Computed values

Crystal, Symmetry, Functional, Spin polarization P of the electric current (P < 0 for minority spin) [%], Minimum plasma frequency over all directions [eV], Maximum plasma frequency over all directions [eV], Resistivity–mean free path product [10⁻¹⁶ Ω m²], Minimum ρλ over the transport axes [10⁻¹⁶ Ω m²], ρ × λ (worst-case axis) [10⁻¹⁶ Ω m²]
FeCo2, I4/mmm, r2SCAN, 64, 6.97, 7.25, 7.5, 6.9, 9.1
hexagonal Sc2Ni3Ru, "P63/mmc, no. 194", r2SCAN, 19, 2.83, 3.35, 12.4, 11.2, 15.9